| crystal | case | theory | remark | vertical PL energy, valence band hole captured by the defect at q = -3 [eV] |
|---|---|---|---|---|
| monoclinic hafnium dioxide | Hf-site Re, total magnetization (μB): 3 for q = -2, 2 for q = -3, metastable minimum for q = -3 | HISS | one charge is never the lowest (negative U); the spin is unsure; the host also self-traps holes; such values missed their lab check | 5.40 |